Calculated properties

Experimentally, unstrained Ni (Fm-3m) has a saturation moment per atom of 0.6 μB (bulk value). Within r2SCAN-L, hcp nickel (uniaxial strain ∥ [0001]: +3%) is found to have a net moment of 0.7 μB per atom.
Y3MnO [P4/mbm] was studied in PBEsol, where its net moment equals 0.5 μB per atom.